Computed values

Within r²SCAN+D4, a neutral Cl monovacancy in trigonal SbTeCl (P3m1) (27-atom supercell) (remark: doubtful) is found to have a net spin moment of the cell of 0.500 μB and a largest spin moment on one atom of 0.058 μB.